Simulation summary

triclinic C18H22N4O6 [P-1] by r²SCAN+rVV10 => calculated VBM–CBM gap 3.21 eV
K2TaO3F [I4mm] by r²SCAN + spin-orbit coupling => spin-orbit-induced spin splitting in the valence band 0.00 meV, spin splitting ΔCB 0.00 meV